DFT results

crystal  symmetry  case  theory  result
hexagonal Sr<sub>4</sub>OI<sub>6</sub>  #186  -  the Bethe-Salpeter equation (on r2SCAN's bands)  S<sub>1</sub> exciton binding energy (BSE) 0.575 eV; energy offset ΔE of the lowest optically bright exciton from the lowest singlet state 108 meV; energy difference ΔE between the first non-dark singlet state and the lowest singlet state 80 meV; total oscillator strength of the lowest bright exciton 0.28 per nm³; oscillator strength f of the lowest-energy bright exciton, maximized over light polarization 0.4 per nm³
triclinic LiB<sub>4</sub>F<sub>13</sub>  #1  gap: HSE06  the Bethe-Salpeter equation (on r2SCAN's bands)  S<sub>1</sub> exciton binding energy (BSE) 2.314 eV; energy offset ΔE of the lowest optically bright exciton from the lowest singlet state 544 meV; total oscillator strength of the lowest bright exciton 0.67 per nm³; oscillator strength f of the lowest-energy bright exciton, maximized over light polarization 2.0 per nm³; E(S<sub>1</sub>) − E(T<sub>1</sub>) 151.8 meV
monoclinic Ca<sub>2</sub>(CN<sub>2</sub>)Te  #12  gap: G0W0  the Bethe-Salpeter equation (on r2SCAN's bands)  S<sub>1</sub> exciton binding energy (BSE) 0.410 eV; E(S<sub>1</sub>) − E(T<sub>1</sub>) 40.1 meV
monoclinic sodium bisulfate (NaHSO<sub>4</sub>)  #9  -  the Bethe-Salpeter equation (on r2SCAN's bands)  S<sub>1</sub> exciton binding energy (BSE) 1.665 eV; energy offset ΔE of the lowest optically bright exciton from the lowest singlet state 1176 meV; energy difference ΔE between the first non-dark singlet state and the lowest singlet state 0.000 meV; total oscillator strength of the lowest bright exciton 0.18 per nm³; oscillator strength f of the lowest-energy bright exciton, maximized over light polarization 0.5 per nm³; E(S<sub>1</sub>) − E(T<sub>1</sub>) 377.1 meV
rhombohedral SrCd(CO<sub>3</sub>)<sub>2</sub>  #148  gap: HSE06  the Bethe-Salpeter equation (on r2SCAN's bands)  S<sub>1</sub> exciton binding energy (BSE) 1.850 eV; energy offset ΔE of the lowest optically bright exciton from the lowest singlet state 1245 meV; energy difference ΔE between the first non-dark singlet state and the lowest singlet state 0.000 meV; total oscillator strength of the lowest bright exciton 1.98 per nm³; oscillator strength f of the lowest-energy bright exciton, maximized over light polarization 3.0 per nm³; E(S<sub>1</sub>) − E(T<sub>1</sub>) 262.1 meV
tetragonal Na<sub>2</sub>LiPS<sub>4</sub>  #111  -  the Bethe-Salpeter equation (on r2SCAN's bands)  S<sub>1</sub> exciton binding energy (BSE) 2.270 eV; energy offset ΔE of the lowest optically bright exciton from the lowest singlet state 1056 meV; energy difference ΔE between the first non-dark singlet state and the lowest singlet state 1054 meV; total oscillator strength of the lowest bright exciton 0.28 per nm³; oscillator strength f of the lowest-energy bright exciton, maximized over light polarization 0.4 per nm³; E(S<sub>1</sub>) − E(T<sub>1</sub>) 426.2 meV
Li3VO4  I-42m  gap: G0W0  the Bethe-Salpeter equation (on r2SCAN's bands)  S<sub>1</sub> exciton binding energy (BSE) 2.821 eV; energy offset ΔE of the lowest optically bright exciton from the lowest singlet state 317 meV; total oscillator strength of the lowest bright exciton 0.70 per nm³; oscillator strength f of the lowest-energy bright exciton, maximized over light polarization 1.0 per nm³; E(S<sub>1</sub>) − E(T<sub>1</sub>) 359.5 meV
orthorhombic lithium hexafluorosilicate (Li<sub>2</sub>SiF<sub>6</sub>)  #18  gap: HSE06  the Bethe-Salpeter equation (on r2SCAN's bands)  S<sub>1</sub> exciton binding energy (BSE) 2.130 eV; E(S<sub>1</sub>) − E(T<sub>1</sub>) 296.2 meV
monoclinic hafnium oxide  -  -  the Bethe-Salpeter equation (on r2SCAN's bands)  S<sub>1</sub> exciton binding energy (BSE) 0.596 eV; energy offset ΔE of the lowest optically bright exciton from the lowest singlet state 0.000 meV; energy difference ΔE between the first non-dark singlet state and the lowest singlet state 0.000 meV; total oscillator strength of the lowest bright exciton 1.02 per nm³; oscillator strength f of the lowest-energy bright exciton, maximized over light polarization 3.1 per nm³; E(S<sub>1</sub>) − E(T<sub>1</sub>) 46.5 meV
tetragonal LiYBe<sub>2</sub>F<sub>8</sub>  #119  -  the Bethe-Salpeter equation (on r2SCAN's bands)  S<sub>1</sub> exciton binding energy (BSE) 2.712 eV; energy offset ΔE of the lowest optically bright exciton from the lowest singlet state 154 meV; total oscillator strength of the lowest bright exciton 0.28 per nm³; oscillator strength f of the lowest-energy bright exciton, maximized over light polarization 0.4 per nm³; E(S<sub>1</sub>) − E(T<sub>1</sub>) 182.0 meV
tetragonal calcium carbide (CaC<sub>2</sub>)  #139  gap: HSE06  the Bethe-Salpeter equation (on r2SCAN's bands)  S<sub>1</sub> exciton binding energy (BSE) 0.602 eV; E(S<sub>1</sub>) − E(T<sub>1</sub>) 356.0 meV
orthorhombic CsKCa<sub>2</sub>F<sub>6</sub>  #44  -  the Bethe-Salpeter equation (on r2SCAN's bands)  S<sub>1</sub> exciton binding energy (BSE) 1.480 eV